Calculated properties

We ran MACE-MPA-0 (machine-learned potential) on Ru2SiGe (P21, No. 4) and found that its energy of mixing from RuSi and RuGe in the P213 structure is 5.675 meV/atom.